Simulation summary

Compound	System	Functional	Remark	Result
dissociation of Al(N(CH<sub>3</sub>)<sub>2</sub>)Br* into AlBr* and N(CH<sub>3</sub>)<sub>2</sub>* on Al-terminated γ-TiAl(110)	-	rev-vdW-DF2	this method puts whole depositions too far uphill	ΔE<sub>r</sub> (each adsorbed species calculated separately) 0.42 eV
CN(ads) → C(ads) + N(ads) on RhAl(110) with Al/Rh termination	-	rev-vdW-DF2	not checked against measurements	ΔE<sub>r</sub> (each adsorbed species calculated separately) 1.50 eV
a-MoO<sub>3</sub> surface (4.1 OH nm⁻²) representing the native oxide of molybdenum	reaction HfI4 → HfI3* + I*, 1.46 nm² supercell	optB88-vdW//r2SCAN+rVV10	not checked against measurements; one patch of a glass that a learned potential made; the path is probably at a poor site	reaction energy with the products still adsorbed, referenced to the separated reactants -1.41 eV
BH* → B* + H* on Mo(321)	-	r2SCAN+rVV10//rev-vdW-DF2	not checked against measurements	ΔE<sub>r</sub> (each adsorbed species calculated separately) -0.10 eV
dissociation of adsorbed CHCHO into adsorbed C<sub>2</sub>H<sub>2</sub> and O on Ru(10-15)	-	optB88-vdW//rev-vdW-DF2	not checked against measurements	ΔE<sub>r</sub> (each adsorbed species calculated separately) -0.99 eV
WO<sub>2</sub>Cl* → WOCl* + O* on the Si-terminated tetragonal WSi<sub>2</sub>(112) surface	-	RPBE//rev-vdW-DF2	this method puts whole depositions too far uphill; the surface itself rearranges	ΔE<sub>r</sub> (each adsorbed species calculated separately) 0.09 eV
the reaction SiN* → N* + Si* on Si-terminated C54-TiSi2(111)	-	RPBE//rev-vdW-DF2	not checked against measurements; the surface itself rearranges	ΔE<sub>r</sub> (each adsorbed species calculated separately) -0.10 eV
amorphous SiO2 with 4.1 OH per nm²	reaction O-[C3H9Si]* + Mo(NMe2)4 → O-Mo(NMe2)3* + [C3H9Si]NMe2 (Mo(NMe2)4 = tetrakis(dimethylamido)molybdenum) at a full inhibitor layer of (dimethylamino)trimethylsilane (bound by SiMe3(NMe2) + H* → SiC3H9* + C2H7N; 2.8 per nm²), 1.45 nm² cell	ωB97M-V//r2SCAN+rVV10	not checked against measurements; its electronic state is in doubt; one patch of a glass that a learned potential made; the slab has a lower form	reaction energy with the products still adsorbed, referenced to the separated reactants 0.93 eV
H–N bond scission of NH* to H* + N* over the Si termination of NbSi<sub>2</sub>(10-12)	-	rev-vdW-DF2	not checked against measurements; the surface itself rearranges	ΔE<sub>r</sub> (each adsorbed species calculated separately) 0.18 eV
the reaction CH2CO* → CH2* + CO* on W(110)	-	rev-vdW-DF2	not checked against measurements	ΔE<sub>r</sub> (each adsorbed species calculated separately) -0.12 eV
SiH<sub>3</sub>CH<sub>3</sub>* → SiH<sub>2</sub>CH<sub>3</sub>* + H* on the Si-terminated tetragonal MoSi<sub>2</sub>(112) surface	-	r2SCAN+rVV10//rev-vdW-DF2	not checked against measurements	ΔE<sub>r</sub> (each adsorbed species calculated separately) -1.24 eV
Si(110) at 1 ML H coverage (one H on every top-layer Si)	reaction Si-H* + SiHCl3 → Si-SiCl3* + H2, 1.25 nm² supercell	optB88-vdW//r2SCAN+rVV10	not checked against measurements	reaction energy with the products still adsorbed, referenced to the separated reactants -0.24 eV; energy of the separated products relative to the separated reactants -0.16 eV; desorption energy of the gaseous by-product 0.08 eV
bare Cu(111)	reaction SiMe3(NEt2) → SiMe3* + NEt2* (SiMe3(NEt2) = (diethylamino)trimethylsilane), 0.88 nm² cell	RPBE//r2SCAN+rVV10	not checked against measurements	annealed-surface reaction energy, separated reactants to adsorbed products 1.86 eV
fluorinated monoclinic ZrO<sub>2</sub>(-111) surface at a F coverage of 18.0 nm⁻²	ligand transfer F* + HBr → Br* + HF, which hands Br to a top Zr atom (originally bonded to 5 F and 3 O), 1.33 nm² surface cell	HSE06-D3(BJ)//r2SCAN+rVV10	not checked against measurements; the ligand ends on another atom; the starting site has a lower form; the surface is metastable, as it has a lower form	net reaction energy including product desorption, relative to the separated reactants 0.13 eV
surface reaction NH<sub>2</sub>(ads) + O(ads) → NH(ads) + OH(ads) on Co/Si-terminated CoSi(100)	-	RPBE//rev-vdW-DF2	not checked against measurements	ΔE<sub>r</sub> (each adsorbed species calculated separately) 0.42 eV
bond scission in SiHCl<sub>2</sub>* yielding SiCl<sub>2</sub>* + H* on Si-terminated TiSi(210) (axes chosen so that b < c < a)	-	rev-vdW-DF2	not checked against measurements	ΔE<sub>r</sub> (each adsorbed species calculated separately) 0.12 eV
a-Al<sub>2</sub>O<sub>3</sub> slab with 7.2 surface OH per nm²	reaction [C5H7O2]* + Mo(C6H6)2 → [C5H7O2]Mo(C6H6)* + C6H6 at a full inhibitor layer of acetylacetone (enol) (bound by Hacac + OH* → C5H7O2* + H2O; 3.6 per nm²), less one molecule per cell,, 1.11 nm² supercell	HSE06-D3(BJ)//r2SCAN+rVV10	not checked against measurements; a structure isn't fully relaxed; one patch of a glass that a learned potential made; the slab has a lower form	reaction energy with the products still adsorbed, referenced to the separated reactants 0.58 eV; energy of the separated products relative to the separated reactants 0.89 eV
Langmuir–Hinshelwood step CH* + O* → C* + OH* on Ni(111)	-	RPBE//rev-vdW-DF2	not checked against measurements	ΔE<sub>r</sub> (each adsorbed species calculated separately) 0.76 eV
reaction Me-amd* → CH3NC(CH3)NCH2* + H* on Rh(111)	Me-amd: N,N'-dimethylacetamidinate	RPBE//rev-vdW-DF2	not checked against measurements	ΔE<sub>r</sub> (each adsorbed species calculated separately) -0.11 eV
dissociation of adsorbed CF<sub>3</sub>C(O)O into adsorbed CF<sub>3</sub>CO and O on Ir(211)	-	r2SCAN+rVV10//rev-vdW-DF2	not checked against measurements	ΔE<sub>r</sub> (each adsorbed species calculated separately) -0.20 eV
elementary step CO<sub>2</sub>* + * → CO* + O* on Al<sub>3</sub>Ti(110) with Al termination	-	RPBE//rev-vdW-DF2	not checked against measurements	ΔE<sub>r</sub> (each adsorbed species calculated separately) -1.48 eV
Nb(110) with 3.3×10¹⁴ Cl/cm² on its terrace	etch step *NbO + *Cl → NbOCl(g) (the Nb is an adatom, and takes Cl from the terrace), 1.23 nm² surface cell	RPBE//r2SCAN+rVV10	not checked against measurements; its electronic state is in doubt; the open-shell product is less sure	reaction energy to the separated products 3.94 eV
elementary step SiH<sub>3</sub>N(CH<sub>3</sub>)<sub>2</sub>* + * → SiH<sub>2</sub>N(CH<sub>3</sub>)<sub>2</sub>* + H* on Mo<sub>5</sub>Si<sub>3</sub>(110) with Si termination	-	r2SCAN+rVV10//rev-vdW-DF2	not checked against measurements	ΔE<sub>r</sub> (each adsorbed species calculated separately) -0.70 eV
a-Si<sub>2</sub>N<sub>2</sub>O with mixed termination (1.7 NH<sub>2</sub> + 3.4 OH + 3.4 NH per nm²)	reaction Ru(tmm)(CO)3 → Ru(tmm)(CO)2* + CO (Ru(tmm)(CO)3 = tricarbonyl(trimethylenemethane)ruthenium), 1.18 nm² supercell	ωB97M-V//r2SCAN+rVV10	not checked against measurements; its edge-sharing tetrahedra may be unusually reactive; one patch of a glass that a learned potential made; the slab has a lower form	reaction energy with the products still adsorbed, referenced to the separated reactants 0.33 eV; energy of the separated products relative to the separated reactants 0.53 eV; desorption energy of the gaseous by-product 0.20 eV